First-principles data

- (11-20)-oriented NbHfC<sub>2</sub> surface (R-3m, no. 166), 6.4 Å thin film: GGA-PBE calculated band gap 0.00 eV
- CuYAs<sub>2</sub> (P4/nmm, no. 129): vdW-DF (remark: doubtful: it includes the strain energy of another functional's geometry) E<sub>f</sub> -0.73 eV/atom
- Pb<sub>2</sub>Rb<sub>5</sub>Cs<sub>3</sub>Cl<sub>12</sub> (R32, no. 155): GGA-PBE (remark: doubtful) average electron effective mass 2.34 m_0
- W2SSe3 (P3m1), neutral S vacancy, 24-atom cell, from the pure elements: GGA-PBE (remark: doubtful: it includes the strain energy of another functional's geometry) energy of formation 3.30 eV
- Ga<sub>3</sub>BP<sub>3</sub>Sb (Pmm2, no. 25), substitutional Si on the P site (Si<sub>P</sub>) (site 3 of 3), 1 of 12 replaced: DFT-LDA cell parameter a 3.654 Å, length of lattice vector b 3.796 Å, unit-cell parameter c 10.98 Å, mean distance between the dopant and its 4 nearest neighbours 2.238 Å, atomic volume change ΔΩ/Ω<sub>0</sub> 0.063 %
- (110)-oriented Sn<sub>2</sub>In<sub>3</sub> surface (C2/m, no. 12), 9.2 Å thin film: GGA-PBE surface energy γ 0.31 J/m2
- ordered Ga<sub>0.5</sub>Al<sub>1.5</sub>O<sub>3</sub> (R3, no. 146), substitutional Zr on the Al site (Zr<sub>Al</sub>) (site 3 of 3), 1 of 12 replaced: GGA-PBEsol net spin magnetisation per cell 0.926 μB, highest spin moment of any atom 0.474 μB
- CSi<sub>2</sub>O<sub>6</sub> (C2, no. 5), neutral O monovacancy (V<sub>O</sub>) (site 3 of 3), 36-atom host supercell, chemical potentials taken from the elemental phases: GGA-PBEsol energy of formation 4.61 eV